HSE06 predicts that Ta₂W₂Ru (I4/mmm) has an electronic density of states near the Fermi level (within about 0.4 eV) of 0.522 states/eV per atom.
r2SCAN+rVV10 gives carbon on the nitrogen site (C_N) in MoN (molybdenum mononitride) (Pm3̄m) (1 out of 12) an electronic density of states near the Fermi level (within about 0.4 eV) of 0.355 states/eV per atom.
MS0 gives VSnS2Se2 (P-3m1) an electronic density of states near the Fermi level (within about 0.4 eV) of 0.257 states/eV per atom, a spin polarization near the Fermi level of 76.23 % and a largest local spin magnetic moment μ_spin of 1.419 μ_B.
optB86b-vdW gives Nb substituting for Ta in TaIr (I41/amd) (1 in 18) an electronic density of states near the Fermi level (within about 0.4 eV) of 0.613 states/eV per atom.
r2SCAN+D3(BJ)-ATM gives arsenic on the selenium site (As_Se) (site 4 of 5) in Pt₅SSe₅Te₄ (P3m1) (1 out of 15) an electronic density of states near the Fermi level (within about 0.4 eV) of 0.305 states/eV per atom.
r2SCAN+SOC gives Ta₅Ga₂C₃ (R3̄m) an electronic density of states near the Fermi level (within about 0.4 eV) of 0.259 states/eV per atom.
WC gives a neutral missing lead atom (v_Pb) in Zr₅Pb₃O (P6₃/mcm) (36-atom supercell) an electronic density of states near the Fermi level (within about 0.4 eV) of 0.641 states/eV per atom.
SCAN+rVV10 gives Ti₂InN MAX phase an electronic density of states near the Fermi level (within about 0.4 eV) of 0.505 states/eV per atom.
LDA (VWN) predicts that a neutral Rh vacancy in BaRhAl6 (P4/mmm) (32-atom cell) has an electronic density of states near the Fermi level (within about 0.4 eV) of 0.376 states/eV per atom.
PBEsol predicts that a neutral Al vacancy in ZrNbAl4 (F-43m) (24-atom cell) has an electronic density of states near the Fermi level (within about 0.4 eV) of 0.335 states/eV per atom.
r²SCAN predicts that HfRu₆Zn (P6̄m2) has an electronic density of states near the Fermi level (within about 0.4 eV) of 1.083 states/eV per atom, a VRH shear modulus G of 73.11 GPa, a Young's modulus (Voigt–Reuss–Hill average) of 199.6 GPa, a stiffness matrix element C11 of 330.5 GPa, a stiffness matrix element C12 of 201.5 GPa and a stiffness matrix element C13 of 185.3 GPa.
PBEsol predicts that neutral iron on the platinum site (Fe_Pt) (site 1 of 4) in Zr₂FePt₉ (P4/mmm) (24-atom supercell) (remark: not the ground state) has an electronic density of states near the Fermi level (within about 0.4 eV) of 0.517 states/eV per atom, a spin polarization near the Fermi level of -32.53 %, a net μ_spin per cell of 12.55 μ_B and a largest local spin magnetic moment μ_spin of 3.352 μ_B.